RuBeSi (Fdd2, No. 43), temperature: 300, mass of: Be, mass: 24.3 by Boltzmann equation in r2SCAN, with Be's mass set to 24.3 -> share of the lattice thermal conductivity that is tunnelling between modes at 300 K by the Boltzmann equation in r2SCAN, with one element's mass changed 1.29 %, share of the heat-carrying phonons' scattering that is by four-phonon collisions at 300 K by the Boltzmann equation in r2SCAN, with one element's mass changed 3.5 %, free path beyond which half of the heat is carried at 300 K by the Boltzmann equation in r2SCAN, with one element's mass changed 44.0 nm, lattice thermal conductivity along a at 300 K by the Boltzmann equation in r2SCAN, with one element's mass changed 19.11 W/(m K), lattice thermal conductivity along b at 300 K by the Boltzmann equation in r2SCAN, with one element's mass changed 21.57 W/(m K), lattice thermal conductivity along c at 300 K by the Boltzmann equation in r2SCAN, with one element's mass changed 16.98 W/(m K)
Ti2Nb3Co4CuGe5 (I-4m2, No. 119), temperature: 300, mass of: Ti, mass: 92.9 by Boltzmann equation in r2SCAN, with Ti's mass set to 92.9 -> share of the lattice thermal conductivity that is tunnelling between modes at 300 K by the Boltzmann equation in r2SCAN, with one element's mass changed 1.88 %, share of the heat-carrying phonons' scattering that is by four-phonon collisions at 300 K by the Boltzmann equation in r2SCAN, with one element's mass changed 3.5 %, free path beyond which half of the heat is carried at 300 K by the Boltzmann equation in r2SCAN, with one element's mass changed 48.3 nm, lattice thermal conductivity along a at 300 K by the Boltzmann equation in r2SCAN, with one element's mass changed 20.19 W/(m K), lattice thermal conductivity along b at 300 K by the Boltzmann equation in r2SCAN, with one element's mass changed 20.19 W/(m K), lattice thermal conductivity along c at 300 K by the Boltzmann equation in r2SCAN, with one element's mass changed 12.06 W/(m K)
ordered Mg0.5Hg0.25Cd0.25S (I-42m, No. 121), temperature: 300, mass of: Cd, mass: 65.4 by Boltzmann equation in r2SCAN, with Cd's mass set to 65.4 -> share of the lattice thermal conductivity that is tunnelling between modes at 300 K by the Boltzmann equation in r2SCAN, with one element's mass changed 4.09 %, share of the heat-carrying phonons' scattering that is by four-phonon collisions at 300 K by the Boltzmann equation in r2SCAN, with one element's mass changed 25.3 %, free path beyond which half of the heat is carried at 300 K by the Boltzmann equation in r2SCAN, with one element's mass changed 16.4 nm, lattice thermal conductivity along a at 300 K by the Boltzmann equation in r2SCAN, with one element's mass changed 4.21 W/(m K), lattice thermal conductivity along b at 300 K by the Boltzmann equation in r2SCAN, with one element's mass changed 4.21 W/(m K), lattice thermal conductivity along c at 300 K by the Boltzmann equation in r2SCAN, with one element's mass changed 2.09 W/(m K)
half-Heusler TiPtSn (F-43m, No. 216), temperature: 300, mass of: Ti, mass: 91.2 by Boltzmann equation in r2SCAN, with Ti's mass set to 91.2 -> share of the lattice thermal conductivity that is tunnelling between modes at 300 K by the Boltzmann equation in r2SCAN, with one element's mass changed 0.51 %, share of the heat-carrying phonons' scattering that is by four-phonon collisions at 300 K by the Boltzmann equation in r2SCAN, with one element's mass changed 4.3 %, free path beyond which half of the heat is carried at 300 K by the Boltzmann equation in r2SCAN, with one element's mass changed 76.6 nm, lattice thermal conductivity along a at 300 K by the Boltzmann equation in r2SCAN, with one element's mass changed 14.79 W/(m K), lattice thermal conductivity along b at 300 K by the Boltzmann equation in r2SCAN, with one element's mass changed 14.79 W/(m K), lattice thermal conductivity along c at 300 K by the Boltzmann equation in r2SCAN, with one element's mass changed 14.79 W/(m K)
MgSi2P2Cl2 (R-3m, No. 166), temperature: 300, mass of: Cl, mass: 79.9 by Boltzmann equation in r2SCAN+rVV10, with Cl's mass set to 79.9 -> share of the lattice thermal conductivity that is tunnelling between modes at 300 K by the Boltzmann equation in r2SCAN, with one element's mass changed 0.00 %, share of the heat-carrying phonons' scattering that is by four-phonon collisions at 300 K by the Boltzmann equation in r2SCAN, with one element's mass changed 12.0 %, free path beyond which half of the heat is carried at 300 K by the Boltzmann equation in r2SCAN, with one element's mass changed 69.6 nm, lattice thermal conductivity along a at 300 K by the Boltzmann equation in r2SCAN, with one element's mass changed 33.14 W/(m K), lattice thermal conductivity along b at 300 K by the Boltzmann equation in r2SCAN, with one element's mass changed 33.14 W/(m K), lattice thermal conductivity along c at 300 K by the Boltzmann equation in r2SCAN, with one element's mass changed 0.79 W/(m K)
RhBO3 (R-3c, No. 167), temperature: 300, mass of: Rh, mass: 27.0 by Boltzmann equation in r2SCAN, with Rh's mass set to 27 -> share of the lattice thermal conductivity that is tunnelling between modes at 300 K by the Boltzmann equation in r2SCAN, with one element's mass changed 0.86 %, share of the heat-carrying phonons' scattering that is by four-phonon collisions at 300 K by the Boltzmann equation in r2SCAN, with one element's mass changed 5.1 %, free path beyond which half of the heat is carried at 300 K by the Boltzmann equation in r2SCAN, with one element's mass changed 75.9 nm, lattice thermal conductivity along a at 300 K by the Boltzmann equation in r2SCAN, with one element's mass changed 70.47 W/(m K), lattice thermal conductivity along b at 300 K by the Boltzmann equation in r2SCAN, with one element's mass changed 70.47 W/(m K), lattice thermal conductivity along c at 300 K by the Boltzmann equation in r2SCAN, with one element's mass changed 75.76 W/(m K)
zinc-blende magnesium selenide, temperature: 300, mass of: Se, mass: 127.6 by Boltzmann equation in r2SCAN+rVV10, with Se's mass set to 127.6 -> share of the lattice thermal conductivity that is tunnelling between modes at 300 K by the Boltzmann equation in r2SCAN, with one element's mass changed 0.63 %, share of the heat-carrying phonons' scattering that is by four-phonon collisions at 300 K by the Boltzmann equation in r2SCAN, with one element's mass changed 14.7 %, free path beyond which half of the heat is carried at 300 K by the Boltzmann equation in r2SCAN, with one element's mass changed 80.8 nm, lattice thermal conductivity along a at 300 K by the Boltzmann equation in r2SCAN, with one element's mass changed 23.20 W/(m K), lattice thermal conductivity along b at 300 K by the Boltzmann equation in r2SCAN, with one element's mass changed 23.20 W/(m K), lattice thermal conductivity along c at 300 K by the Boltzmann equation in r2SCAN, with one element's mass changed 23.20 W/(m K)
ordered Hg0.5Cd0.25Zn0.25S (I-42m, No. 121), temperature: 300, mass of: S, mass: 79.0 by Boltzmann equation in r2SCAN+rVV10, with S's mass set to 79 -> share of the lattice thermal conductivity that is tunnelling between modes at 300 K by the Boltzmann equation in r2SCAN, with one element's mass changed 13.40 %, share of the heat-carrying phonons' scattering that is by four-phonon collisions at 300 K by the Boltzmann equation in r2SCAN, with one element's mass changed 38.5 %, free path beyond which half of the heat is carried at 300 K by the Boltzmann equation in r2SCAN, with one element's mass changed 6.8 nm, lattice thermal conductivity along a at 300 K by the Boltzmann equation in r2SCAN, with one element's mass changed 1.08 W/(m K), lattice thermal conductivity along b at 300 K by the Boltzmann equation in r2SCAN, with one element's mass changed 1.08 W/(m K), lattice thermal conductivity along c at 300 K by the Boltzmann equation in r2SCAN, with one element's mass changed 0.64 W/(m K)